First-principles data

Compound	System	Method	Remark	Result
the aqueous cleavage of the In-P bond of InCl2(H2O)-PH2 (a cluster model of InP) by OH⁻	3 further explicit waters, etchant at 1 mol/L, hydrolysis	PBE0-D3(BJ)/SMD//B3LYP-D4	this method missed its lab check; includes the metal's uptake of water; the metal may hold too few waters	free energy of the pre-reaction complex with respect to the isolated reactants at 25 °C -40.4 kJ mol⁻¹; Gibbs energy of the first transition state relative to the separated reactants (3 H transfers, 25 °C) 54.9 kJ/mol; free energy ΔG of the uncleaved intermediate (no group other than water added to the metal) measured from the separate reactants at 25 °C 2.1 kJ mol⁻¹; ΔG of TS2 vs. separated reactants (In–P cleavage, 25 °C) 10.5 kJ mol⁻¹; Gibbs free energy of the product complex relative to the separated reactants at 25 °C 2.0 kJ mol⁻¹
Si-N bond-breaking reaction in wet etching of silicon nitride (modeled as a Si(OH)3-NHSiH3 cluster) by aqueous HF2⁻ with NH4⁺	associative reaction path, 1 M etchant as a preformed complex, 3 added explicit waters	ωB97M-V/SMD//B3LYP-D4	this method missed its lab check	free energy of the pre-reaction complex with respect to the isolated reactants at 25 °C 8.4 kJ mol⁻¹; Gibbs energy of activation Δ‡G for TS1 measured from the isolated reactants (formation of the Si-F bond, 25 °C) 47.5 kJ mol⁻¹; G_rel of the 1st intermediate (adduct, T = 25 °C, referenced to separated reactants) 27.0 kJ mol⁻¹; relative Gibbs energy of TS2 (hydrogen transfer, 25 °C, separated reactants as zero) 45.5 kJ mol⁻¹; G(INT2, adduct) − G(separated reactants) at 25 °C 0.5 kJ mol⁻¹; Gibbs free energy of the product complex relative to the separated reactants at 25 °C -23.6 kJ mol⁻¹